Calculated properties

* Cu₂V₃ [I4/mmm], (001) surface, slab thickness = 20.6 Å: DFT-PBEsol electronic DOS in a window of about ±0.2 eV centered on the Fermi energy 0.868 states/eV per atom
* Ga₂InSb₃ [C222₁], (010) surface, slab thickness = 9.4 Å: DFT (r2SCAN) (remark: doubtful: the cells may differ in a second way, such as a distortion that only some of them made, so their differences needn't come from the stated change) electronic DOS in a window of about ±0.2 eV centered on the Fermi energy 0.319 states/eV per atom
* CuNi₂Co [P4/mmm], (110) surface, slab thickness = 3.5 Å: DFT (LDA) electronic DOS in a window of about ±0.2 eV centered on the Fermi energy 1.272 states/eV per atom, spin polarization ratio near the Fermi energy -69.33 %, maximum site-projected spin moment 1.794 Bohr magnetons
* ZrMg [P4/nmm]: r²SCAN+SOC electronic DOS in a window of about ±0.2 eV centered on the Fermi energy 0.692 states/eV per atom, mean carrier speed at the Fermi energy 3.757 10⁵ m/s
* Sc6Rh5Ge [Immm], (001) surface, 20.5 Å film: DFT (LDA) electronic DOS in a window of about ±0.2 eV centered on the Fermi energy 0.587 states/eV per atom
* Sn₂Ir₂Ca [P4/nmm]: DFT-PBEsol electronic DOS in a window of about ±0.2 eV centered on the Fermi energy 0.453 states/eV per atom
* CoLa₃ [Pnma], (001) surface, slab thickness = 16.2 Å: DFT (r2SCAN) electronic DOS in a window of about ±0.2 eV centered on the Fermi energy 1.128 states/eV per atom
* In₄La₅Sr [P4/mmm], (110) surface, slab thickness = 5.5 Å: DFT (r2SCAN) electronic DOS in a window of about ±0.2 eV centered on the Fermi energy 0.961 states/eV per atom
* AuPtMg₂Ba [I4mm]: r²SCAN+D3(BJ) electronic DOS in a window of about ±0.2 eV centered on the Fermi energy 0.396 states/eV per atom
* GaAgSc₂ [P4/mmm], (110) surface, slab thickness = 7.0 Å: hybrid DFT (HSE06) electronic DOS in a window of about ±0.2 eV centered on the Fermi energy 0.758 states/eV per atom
* Cu₂RhTi [I4/mmm], (100) surface, slab thickness = 5.3 Å: WC electronic DOS in a window of about ±0.2 eV centered on the Fermi energy 0.771 states/eV per atom
* Mo3Ag [Cmmm]: DFT-PBEsol electronic DOS in a window of about ±0.2 eV centered on the Fermi energy 0.665 states/eV per atom, mean carrier speed at the Fermi energy 5.866 10⁵ m/s, isotropic shear modulus μ (Hill approximation) 50.61 GPa, Hill Young's modulus EH 141.1 GPa, νH 0.394, vL (polycrystal) 5.255 km s⁻¹
* PtSbSe [P2₁3], (001) surface, slab thickness = 6.3 Å: SOGGA electronic DOS in a window of about ±0.2 eV centered on the Fermi energy 0.719 states/eV per atom
* Ga₃V [I4/mmm], (100) surface, slab thickness = 3.7 Å: DFT (LDA) electronic DOS in a window of about ±0.2 eV centered on the Fermi energy 1.005 states/eV per atom, maximum site-projected spin moment 2.123 Bohr magnetons
* Al₃Ni₂Pt [P3̄m1], (101̄0) surface, slab thickness = 10.8 Å: hybrid DFT (HSE06) electronic DOS in a window of about ±0.2 eV centered on the Fermi energy 0.365 states/eV per atom
* Zn₄MoTi₅ [P4/mmm], (110) surface, slab thickness = 8.9 Å: hybrid DFT (HSE06) electronic DOS in a window of about ±0.2 eV centered on the Fermi energy 0.693 states/eV per atom
* Ti₂TaO₆ [P3̄1m], (112̄0) surface, slab thickness = 5.0 Å: DFT-PBEsol electronic DOS in a window of about ±0.2 eV centered on the Fermi energy 0.249 states/eV per atom, spin polarization ratio near the Fermi energy 61.64 %, maximum site-projected spin moment 0.308 Bohr magnetons
* MnPd3Al4 [P4/mmm], (110) surface, 4.2 Å film: DFT (r2SCAN) electronic DOS in a window of about ±0.2 eV centered on the Fermi energy 0.377 states/eV per atom, spin polarization ratio near the Fermi energy -17.83 %, maximum site-projected spin moment 3.997 Bohr magnetons
* PtNiZn3 [C2/c], (001) surface, 8.6 Å film: vdW-DF3-opt2 electronic DOS in a window of about ±0.2 eV centered on the Fermi energy 0.394 states/eV per atom
* hcp Ba [P6₃/mmc], (0001) surface, slab thickness = 10.7 Å: DFT-PBEsol electronic DOS in a window of about ±0.2 eV centered on the Fermi energy 2.171 states/eV per atom
* PdCoZr₄ [P4/mcc], (101) surface, slab thickness = 6.2 Å: r²SCAN+rVV10 electronic DOS in a window of about ±0.2 eV centered on the Fermi energy 1.039 states/eV per atom
* SrNiGe2 [R-3m], (11-20) surface, 8.0 Å film: DFT-PBEsol electronic DOS in a window of about ±0.2 eV centered on the Fermi energy 0.607 states/eV per atom
* Fe8Si [I4/mmm], (101) surface, 12.5 Å film: DFT-PBEsol electronic DOS in a window of about ±0.2 eV centered on the Fermi energy 1.042 states/eV per atom, spin polarization ratio near the Fermi energy -15.61 %, maximum site-projected spin moment 2.698 Bohr magnetons
* Ru₃Ta₅ [P4/mmm]: hybrid DFT (HSE06) electronic DOS in a window of about ±0.2 eV centered on the Fermi energy 0.860 states/eV per atom
* GaIrFeTi [F4̄3m]: DFT (LDA) electronic DOS in a window of about ±0.2 eV centered on the Fermi energy 0.188 states/eV per atom, mean carrier speed at the Fermi energy 2.176 10⁵ m/s
* Au2Al [Cmc21], (010) surface, 13.3 Å film: BEEF-vdW electronic DOS in a window of about ±0.2 eV centered on the Fermi energy 0.275 states/eV per atom
* Sc₄Te₄Se [C2/m], (110) surface, slab thickness = 3.8 Å: DFT (r2SCAN) electronic DOS in a window of about ±0.2 eV centered on the Fermi energy 0.549 states/eV per atom
* Zn₄Pd₃Mg₂ [C2/m]: DFT (r2SCAN) electronic DOS in a window of about ±0.2 eV centered on the Fermi energy 0.280 states/eV per atom
* Ga₃RhSc₄, (110) slab, thickness t ≈ 9 Å: hybrid DFT (HSE06) electronic DOS in a window of about ±0.2 eV centered on the Fermi energy 0.538 states/eV per atom
* CrNb₄N₅ [I4/m]: r²SCAN+rVV10 electronic DOS in a window of about ±0.2 eV centered on the Fermi energy 0.368 states/eV per atom, spin polarization ratio near the Fermi energy 20.84 %, maximum site-projected spin moment 2.539 Bohr magnetons
* WTa₂ZrC₄ [I4̄m2], (100) surface, slab thickness = 4.5 Å: r²SCAN+SOC (remark: doubtful) electronic DOS in a window of about ±0.2 eV centered on the Fermi energy 0.309 states/eV per atom
* InPd₂Mg₃ [P4/mmm]: hybrid DFT (HSE06) electronic DOS in a window of about ±0.2 eV centered on the Fermi energy 0.302 states/eV per atom